First-principles data

PaIr₃ (space group Pm3̄m); r2SCAN; formation energy from the elements -0.89 eV per atom
rhombohedral K2Sn2O3 (space group R-3m); HSE06; calculated direct band gap 1.78 eV; density ρ 3.99 g/cm^3; energy above the convex hull of competing phases -46 meV/atom [lab value: density 3.98 g/cm³ (rhombohedral)]
Ga₄SbSe₃ (space group I4/mmm); r2SCAN+rVV10; G 35 GPa; Young's modulus 90 GPa
rhombohedral BiAlO₃ (space group R3c); r2SCAN with the gap of HSE06, with independent particles; extinction coefficient k of the film at 532 nm 0.00; refractive index n of the film at 532 nm 2.38
TlCl₂ (001) (space group I4₁/a); r2SCAN; surface energy σ 0.10 J/m²
La2Al2Pb3 (space group C2/m); r2SCAN, Reuss's bound at 300 K; r2SCAN Reuss-averaged bulk modulus at 300 K 48.2 GPa
Zn₃MnS₄ (110) (space group I4̄2m); r2SCAN+U; surface energy σ 0.57 J/m²
NbRh₇ (space group Fm3̄m); r2SCAN; formation energy from the elements -0.26 eV per atom